First-principles data

Q: What does DD-PBE0 on HSE06 geometries give for the gallium-vacancy pair (Ga_Al–V_Al) in AlN (charge -1, spin 1, about C1 symmetry, nucleus: N with 2 Al at 1.86 Å and 1 Ga at 1.92 Å, 3.53 Å from the atom with the most spin)?
A: The isotropic ¹⁴N hyperfine coupling a is 16.4 MHz, the axial ¹⁴N hyperfine coupling b (A∥ = a + 2b) is 18.3 MHz, the quadrupole coupling eQVzz/h of ¹⁴N is 4.89 MHz and the net spin on the atom (in its Voronoi cell) is 0.802 electrons.

Q: What does r2SCAN on HSE06 geometries give for the carbon-silicon pair (C_N–Si_B) in h-BN (at the measured lattice, charge +1, spin 1/2, about Cs symmetry, nucleus: N with 3 B at 1.44 to 1.46 Å, 2.57 Å from the atom with the most spin, mean of 2 alike) (remark: in a test radical the isotropic part was over 25% off the all-electron value)?
A: The isotropic ¹⁴N hyperfine coupling a is 1.45 MHz and the axial ¹⁴N hyperfine coupling b (A∥ = a + 2b) is 1.27 MHz.

Q: What does PBEsol on HSE06 geometries give for Mn on Ga's site next to interstitial N in wurtzite GaN (space group P63mc) (charge 0, spin 5/2, about C1 symmetry, nucleus: N with 1 N at 1.30 Å, 1 Ga at 1.85 Å and 1 Mn at 1.89 Å, part of the defect, 1.89 Å from the atom with the most spin) (remark: a state with opposed spins is lower; not HSE06's ground state)?
A: The isotropic ¹⁴N hyperfine coupling a is 2.76 MHz, the axial ¹⁴N hyperfine coupling b (A∥ = a + 2b) is 6.04 MHz, the quadrupole coupling eQVzz/h of ¹⁴N is -1.36 MHz and the net spin on the atom (in its Voronoi cell) is 0.506 electrons.